Computed values

crystal & system & theory & remark & result \\
\hline
NbOI$_{2}$-type monolayer NbOFCl oriented with F above and Cl below & in a form with the cell's two metals shifted opposite ways, on its own relaxed lattice & r²SCAN+rVV10 & not checked against measurements & energy relative to the polar form -4.83 meV per 8-atom cell \\
rutile germania & $\mathrm{N_{O}}$, total spin moment of 1 μB in the +2 charge state and 0 μB in the +1 charge state, with a metastable structure in the +2 charge state & DD-r²SCAN & one charge is never the lowest (negative U); such values missed their lab check & vertical emission energy if radiative (electron capture at charge +2) 1.47 eV; vertical photoionization energy (hole release from charge +2) 3.53 eV \\
complex of Mo(CH$_{3}$)Cl$_{4}$ with In(CH$_{3}$)$_{2}$Cl formed when MoCl$_{5}$ and In(CH$_{3}$)$_{3}$ exchange ligands in the gas phase & 2S+1 = 2 & PW6B95-D3(BJ)//ωB97X-D3(BJ) & not checked against measurements & enthalpy at 298 K relative to the separated reactants -160.2 kJ/mol \\
In impurity at the hcp-Ru Σ13(31$\bar{4}$0)[0001] STGB & most open Ru substitutional site, solute coverage 1/0.83 nm⁻² & DFT (r2SCAN) & this method missed its lab check & segregation energy from a substitutional site in bulk Ru (negative if bound) -1.40 eV \\
amorphous indium gallium zinc oxide with an atomic ratio of In:Ga:Zn = 1:1:4 & O atom (bonded to 2 In, 1 Ga and 1 Zn; 3.93 Å from the defect) at an O vacancy holding one H (charge -1; as H on metal; the missing O was bonded to 1 In and 2 Zn; nearest metals Zn at 1.6 Å, Zn at 1.8 Å, In at 1.8 Å, Zn at 2.8 Å and In at 2.9 Å) & DFT (r2SCAN) & such values missed their lab check; a learned potential made the glass; metals trap two of the electrons, and in HSE06 such forms are almost never as stable as charge +1 & quadrupole coupling C_Q of ¹⁷O -2.41 MHz; field-gradient asymmetry η 0.53 \\
gaseous Rh(C5Me5)(CO) & name: carbonyl(pentamethylcyclopentadienyl)rhodium & G0W0@ωB97X-D3(BJ)//ωB97X-D3(BJ) & not checked against measurements; a ground state's spin is unsure & binding energy of occupied level 1 (counted from the highest, with levels of like energy grouped) 6.2 eV; binding energy of occupied level 2 (counted from the highest, with levels of like energy grouped) 7.4 eV; binding energy of occupied level 3 (counted from the highest, with levels of like energy grouped) 8.0 eV; binding energy of occupied level 4 (counted from the highest, with levels of like energy grouped) 8.8 eV; binding energy of occupied level 5 (counted from the highest, with levels of like energy grouped) 9.1 eV; binding energy of occupied level 6 (counted from the highest, with levels of like energy grouped) 9.3 eV \\
(101)-oriented alpha-cristobalite SiO$_{2}$ with 4.9 Q3 Si-OH surface sites per nm² & band of the Si-O stretch of O bonded to Hf and Si (mixed with the Hf-O stretch of O bonded to Hf and Si; one mode per cell) at the reacting site after the step Hf-O-H* + Hf(NMe2)4 → Hf-O-Hf(NMe2)3* + HNMe2 (earlier: HfCl4 binds at O-H and loses Cl as HCl, then H2O replaces the grafted group's Cl with OH, releasing HCl (three times)), simulation cell of 1.6 nm² & rev-vdW-DF2 & not checked against measurements; the product may have lower forms & infrared intensity (per cell, field normal to the surface) 260 km/mol \\
one Br atom on free-standing monolayer H-phase MoS$_{2}$ with a single S → O substitution in the upper S layer & TS geometry for crossing the membrane & r²SCAN+rVV10 & bonds of the sheet break open; new bonds form within the sheet & height above the sheet's mid-plane -0.46 Å; Bader charge of Br -0.28 e; magnetic moment in the PAW sphere of Br 0.15 μB; shortest distance from the guest Br to the sheet's Mo 2.41 Å; largest displacement of an atom of the sheet 1.43 Å; deformation energy of the sheet 8.52 eV \\
amorphous In-Zn mixed oxide with a molar In-to-Zn ratio of 1:2 & O atom (neighbours In at 2.04 Å (which has 5 O), In at 2.10 Å (6 O), In at 2.20 Å (5 O), Zn at 2.40 Å (5 O)), quenched structure 4, no defects, broadening of 1 eV, energy axis shifted so the ZnO peak matches experiment & r²SCAN with half a core hole & such values missed their lab check; a learned potential made the glass & onset of the O K-edge absorption (where the cross-section reaches 0.25 Mb) 530.92 eV; centroid of the O K-edge absorption (over 528 to 548 eV) 538.62 eV; peak energy of the O K-edge absorption (1st of 4 peaks) 533.3 eV; peak energy of the O K-edge absorption (2nd of 4 peaks) 536.4 eV; peak energy of the O K-edge absorption (3rd of 4 peaks) 541.2 eV; peak energy of the O K-edge absorption (4th of 4 peaks) 544.9 eV \\
reaction Ti(CH3)2Cp2* → Ti(CH3)Cp2* + CH3* on Si/Ti-terminated Ti5Si3(0001) & - & r²SCAN+rVV10//rev-vdW-DF2 & this method puts whole depositions too far uphill; run without spin, with rev-vdW-DF2's change with spin added; the program warned about an electronic state; an adsorbate's ring lies on the surface, and has nearly left its metal & reaction energy (each species adsorbed separately) -3.10 eV \\
gaseous Pt(CO)2(PMe3)⁺ & doublet, cation of: dicarbonyl(trimethylphosphine)platinum & ωB97X-D3(BJ) & - & Hirshfeld charge on the Pt atom 0.20 e; Hirshfeld charge on each carbonyl ligand 0.12 e; Hirshfeld charge on the trimethylphosphine ligand 0.55 e; Hirshfeld spin population on the Pt atom 0.51; Hirshfeld spin population on each carbonyl ligand 0.14; Hirshfeld spin population on the trimethylphosphine ligand 0.21 \\
hydroxylated α-Al$_{2}$O$_{3}$(0001) surface with 15.3 bridging OH groups per nm² & C atom (in a molecule with no bond to the surface; bonded to 3 H and C; one of 6 alike) of intact adsorbed Ir(acac)3, coverage 0.73 × 10¹⁴ cm⁻² & HSE06 ΔSCF on r²SCAN+rVV10 geometries & its lab check passed, but had no case like this & core-level C 1s binding energy (from the vacuum level of the adsorbate-free surface, calibrated to one measured line) 289.58 eV \\
clean p(2×2)-reconstructed Si(100) surface with asymmetric (buckled) dimers after uptake of 6.8 I atoms/nm² & reaction 1/2 I2(g) → I(surface), cell area 1.18 nm² & rev-vdW-DF2//r²SCAN+rVV10 & r2SCAN+rVV10 missed its lab check on metals & mean reaction energy (from zero up to this coverage) -1.75 eV; mean reaction energy (from 5.1 per nm² up to this coverage) -1.56 eV \\
isolated Mg adatom on Al(100) & - & r²SCAN+rVV10 & - & distance to the nearest Al atom (at the easiest hop's saddle) 2.78 Å; height above the clean surface's outermost atom (at the easiest hop's saddle) 2.24 Å; magnitude of its Hirshfeld spin moment (at the easiest hop's saddle) 0.49 μB \\
amorphous Ga-Zn oxide (Ga:Zn = 1:1) & O atom (bonded to 1 Ga and 3 Zn; 2.72 Å from the defect) at an O vacancy holding two H (charge 0; as two H on metals; the missing O was bonded to 2 Ga and 1 Zn; nearest metals Ga at 1.7 Å, Ga at 2.0 Å, Zn at 2.4 Å, Zn at 3.0 Å and Zn at 3.3 Å) & HSE06 on r²SCAN geometries & such values missed their lab check; a learned potential made the glass & quadrupole coupling C_Q of ¹⁷O 2.53 MHz \\
the aqueous equilibrium [Sb(C6H6O7)(OH)] + H2O ⇌ [Sb(C6H4O7)(H2O)2]⁻ + H⁺ & ligand, in any protonation state: citrate & ωB97M-V/C-PCM//B3LYP-D4 with no outer waters and a literature proton hydration energy & the same calculation in ωB97M-V/SMD missed its lab check & pKa at 25 °C 5.7 \\
HF* decomposition into F* and H* on the Si-terminated (111) surface of C54-structured TiSi$_{2}$ precovered with 15.4 F atoms per nm² & A = 1.36 nm² & rev-vdW-DF2 & this method missed its lab check on clean surfaces' barriers; the surface itself rearranges; the layer rearranges into a lower form than its reference; the layer has a lower arrangement that the search missed; counts from the reactant's rearranged layer; may include a further rebuilding of the surface & activation barrier from the adsorbed reactant 0.60 eV \\
reaction H2* + Cl* → HCl* + H* on Al/Cu-terminated θ-CuAl2(101) & - & optB88-vdW//rev-vdW-DF2 & the same calculation in rev-vdW-DF2 missed its lab check & activation barrier from the separately adsorbed reactants 1.34 eV \\
reaction MoO$_{2}$Br$_{2}$* → MoO$_{2}$Br* + Br* on Si-terminated tetragonal MoSi$_{2}$(112) precovered with 6.5 CH$_{3}$ per nm² & A = 1.24 nm² & harmonic transition-state theory on RPBE//rev-vdW-DF2 & the surface itself rearranges; the layer rearranges into a higher form than its reference, and a lower one may exist; it may split as it lands; the layer has a lower arrangement that the search missed; the saddle has no imaginary mode on a rigid slab; may include a further rebuilding of the surface; may be too fast, as any rise to the separated fragments isn't counted; the reactant is unbound in this method, so this means little & log10 of the forward rate constant in s⁻¹ (200 °C) 8.3; log10 of the forward rate constant in s⁻¹ (300 °C) 9.1; log10 of the forward rate constant in s⁻¹ (400 °C) 9.6 \\
amorphous Ga-Zn mixed oxide with a molar Ga-to-Zn ratio of 1:5 & O atom (bonded to 1 Ga and 2 Zn; 3.31 Å from the defect) at an O vacancy (charge 0; the missing O was bonded to 4 Zn; nearest metals Zn at 1.6 Å, Zn at 1.7 Å, Zn at 1.7 Å, Zn at 2.0 Å and Zn at 3.1 Å) & DFT (r2SCAN) & not checked against measurements; a learned potential made the glass; with the core hole its sign may differ & initial-state O 1s binding-energy shift (relative to its element's mean in the defect-free film) -0.07 eV; initial-state O 1s binding-energy shift (relative to the same atom without the defect) 0.13 eV \\
a 5-atom Pd cluster on Ag(111) & unreacted with the surface & DFT-PBEsol & the same calculation in r2SCAN+rVV10 missed its lab check; rests on an intact structure that is metastable against reacting with the surface & energy of the heaped or upright form less the flat-lying form 0.77 eV \\
aluminum segregated at the Mo(110)∥Ti(0001) coincidence interface & one solute per 1.05 nm² of interface, lattice-matched at 15:14 surface cells with a 0.4° twist, mismatch strain of 1.4% and -0.6% taken up by Ti & DFT (r2SCAN) & not checked against measurements; an idealized interface, with no sites tried inside the Ti; the partner has distorted; a lower, rearranged form isn't counted; may depend strongly on the coverage & segregation energy from a substitutional site in bulk Mo (negative if bound) (most stable site) -0.55 eV \\
gaseous Al(NEt2) & name: (diethylamido)aluminium & binary-encounter-Bethe (BEB) theory on G0W0 levels//ωB97X-D3(BJ) & not checked against measurements & total electron-impact ionization cross section at 10 eV 0.970 Å²; total electron-impact ionization cross section at 12 eV 1.94 Å²; total electron-impact ionization cross section at 15 eV 3.99 Å²; total electron-impact ionization cross section at 20 eV 8.02 Å²; total electron-impact ionization cross section at 30 eV 13.5 Å²; total electron-impact ionization cross section at 50 eV 17.5 Å² \\
amorphous Ga-Zn mixed oxide with a molar Ga-to-Zn ratio of 2:1 & O atom (bonded to 2 Ga and 2 Zn; 3.02 Å from the defect) at an O vacancy (charge +2; the missing O was bonded to 2 Ga and 1 Zn; nearest metals Ga at 2.0 Å, Ga at 2.3 Å, Zn at 2.5 Å, Ga at 3.1 Å and Ga at 3.4 Å) & LAK on r²SCAN geometries & such values missed their lab check; a learned potential made the glass; includes a lasting rearrangement of the glass & quadrupole coupling C_Q of ¹⁷O -3.77 MHz \\
gaseous MnCp(CO)(N2) & name: carbonyl(cyclopentadienyl)(dinitrogen)manganese & B2GP-PLYP-D3(BJ)//ωB97X-D3(BJ) & not checked against measurements; a ground state's spin is unsure; spin-contaminated & vertical ionization energy 6.55 eV; adiabatic ionization energy 6.04 eV; vertical electron affinity 0.13 eV; adiabatic electron affinity 0.50 eV \\
amorphous Ga-Zn mixed oxide with a molar Ga-to-Zn ratio of 1:2 & Zn atom (bonded to 4 O; 3.57 Å from the defect) at an O vacancy (charge 0; the missing O was bonded to 1 Ga and 2 Zn; nearest metals Zn at 1.3 Å, Ga at 1.6 Å, Zn at 1.7 Å, Zn at 3.4 Å and Ga at 3.5 Å) & HSE06 on r²SCAN geometries & such values missed their lab check; a learned potential made the glass & quadrupole coupling C_Q of ⁶⁷Zn 33.2 MHz \\
gaseous PH2(OiPr) & name: isopropoxyphosphine & binary-encounter-Bethe (BEB) theory on G0W0 levels//ωB97X-D3(BJ) & this method missed its lab check & peak total electron-impact ionization cross section 14.6 Å² \\
PFO* on Co(0001) & - & optB88-vdW//rev-vdW-DF2 & the same calculation in rev-vdW-DF2 missed its lab check & formation energy (against H2O(g), PH3(g), HF(g) and H2(g)) -2.03 eV \\
diffusion of the interstitial F along the coincidence interface of tetragonal WSi2(110) with Ti-terminated TiN(111) & 4:9 lattice match, 0.2° rotation, strains of 1.2% and 0.4% in TiN & DFT-PBEsol & the same calculation in r2SCAN missed its lab check; an idealized interface & migration barrier (along [-111]) 1.49 eV; migration barrier (in the plane, perpendicular to [-111]) 1.49 eV; migration barrier in the easiest direction minus the bulk's 1.20 eV; migration barrier in the easiest direction minus the bulk's, plus the segregation energy -3.13 eV \\
amorphous indium gallium zinc oxide with an atomic ratio of In:Ga:Zn = 2:1:3 & O atom (bonded to 1 In, 1 Ga and 1 Zn at 1.85 to 2.05 Å), no defects, quench #5 & DFT (r2SCAN) & such values missed their lab check; a learned potential made the glass & quadrupole coupling C_Q of ¹⁷O 4.87 MHz; field-gradient asymmetry η 0.70 \\
amorphous Ga-Zn mixed oxide with a molar Ga-to-Zn ratio of 5:1 & Ga atom (bonded to 4 O; 2.61 Å from the defect) at an O vacancy with one H 3.9 Å away (charge +1; as H on metal; the missing O was bonded to 3 Ga; the metals nearest to the vacant site are Ga at 1.8 Å, Ga at 2.1 Å, Ga at 2.4 Å, Ga at 2.9 Å and Ga at 3.2 Å) & DFT (r2SCAN) & not checked against measurements; a learned potential made the glass; without the cell's charged background, about 0.2 eV higher per unit of positive charge; with the core hole its sign may differ & initial-state Ga 1s binding-energy shift (relative to its element's mean in the defect-free film) 0.17 eV; initial-state Ga 1s binding-energy shift (relative to the same atom without the defect) -0.04 eV \\
a-As$_{2}$Se$_{3}$ & reaction Se-Se + H2O → Se-OH + H-Se of one molecule with one Se-Se bond, one 2.36 Å site chosen for a low transition-state energy, attacked Se having 1 Se and 1 As nearest neighbours, leaving Se having 1 Se and 1 As, at an angle of 99° to the bond & r²SCAN+rVV10 & not checked against measurements; a learned potential made the glass & energy of the molecule beside the bond before it reacts (relative to the free gas and the empty glass) -0.22 eV \\